Simulation summary

Compound & Space group & Case & Functional & Result \\
\hline
Ag2In3 & C2/m & - & HSE06 & N(E) within ~0.2 eV of E$_F$ 0.320 states/eV per atom \\
CaAg2GeSi & I4mm & neutral Ge-on-Si antisite, 25-atom cell & r²SCAN & N(E) within ~0.4 eV of E$_F$ 0.295 states/eV per atom \\